Simulation summary

sapphire (alumina), complex of a F atom occupying an O lattice site and a Mg atom occupying an Al lattice site (F(O)–Mg(Al)), charge +1, spin 1/2, about C1 symmetry, nucleus: Al with 6 O at 1.85 to 1.95 Å, 1.94 Å from the atom with the most spin
functional: DD-PBE0 on HSE06 geometries
remark: HSE06, which gave the structure, may spread the hole too far; the isotropic part lacks core polarization
²⁷Al Fermi contact coupling A_iso: -15.4 MHz
axial part b of the aluminum-27 hyperfine interaction (A∥ = A_iso + 2b): 1.05 MHz